DFT results

amorphous InGaZnO4 of low density (5.53 g/cm³), O atom (bonded to 2 In and 1 Ga; 2.68 Å from the defect) at an O vacancy holding two H (charge +2; as one H on metal and a hydroxyl; the missing O was bonded to 1 In, 1 Ga and 1 Zn; nearest metals Zn at 1.9 Å, In at 2.1 Å, Ga at 2.7 Å, Zn at 3.4 Å and Zn at 3.4 Å) by r2SCAN (remark: such values missed their lab check; a learned potential made the glass) -> ¹⁷O NMR quadrupolar coupling parameter C_Q 5.48 MHz, electric-field-gradient (EFG) asymmetry η 0.04